Computed values

IrNi7GeSi7 (Pm), Au substituting for Ni (site 7 of 7), 1 in 14 by DFT-PBEsol → substitution energy 1.47 eV
niobium oxide (Nb4O5) (P4_2/nmc), N atom occupying an O lattice site (site 1 of 2), site fraction 1/20 by DFT-PBEsol → substitution energy 2.60 eV
Al2GeSe (I-42d), I atom occupying a Se lattice site, site fraction 1/10 by DFT-r2SCAN → substitution energy 2.43 eV
K2H6PbO6 (R-3), S atom occupying an O lattice site, site fraction 1/24 by DFT-PBEsol (remark: doubtful: the cell isn't fully relaxed) → substitution energy 2.28 eV
Pt5SSe5Te4 (P3m1), Bi substituting for Se (site 2 of 5), 1 in 15 by r2SCAN+rVV10 → substitution energy -0.01 eV
1T-PdSe2, Pt atom occupying a Pd lattice site, site fraction 1/9 by PET-OMat-S (machine-learned potential) (remark: doubtful: it includes the strain energy of another functional's geometry) → substitution energy -0.32 eV
ordered ScAs0.5Sb0.5 (P6_3/mmc), Te atom occupying a Sb lattice site, site fraction 1/8 by DFT (LDA) (remark: doubtful: it includes the strain energy of another functional's geometry) → substitution energy -1.02 eV
potassium manganese fluoride (KMnF3) (Pnma), Fe atom occupying a Mn lattice site, site fraction 1/8 by DFT-r2SCAN (remark: not the ground state) → substitution energy 1.66 eV
rutile IrO2, vanadium atom occupying an Ir lattice site, site fraction 1/8 by DFT-PBEsol (remark: doubtful) → substitution energy -4.55 eV
magnesium oxide (MgO2) (Pa-3), As atom occupying a Mg lattice site, site fraction 1/16 by MACE-MPA-0+D3(BJ) (machine-learned potential) (remark: doubtful: the cell's symmetry or starting geometry may have kept it from a lower structure) → substitution energy 3.03 eV
W2Cr2CN3 (P-6m2), B substituting for C, 1 in 4 by r2SCAN+SOC (remark: doubtful: it includes the strain energy of another functional's geometry) → substitution energy -0.22 eV
TaSi2 (P3212), Ru substituting for Si, 1 in 18 by r2SCAN+SOC (remark: doubtful: it includes the strain energy of another functional's geometry) → substitution energy 1.56 eV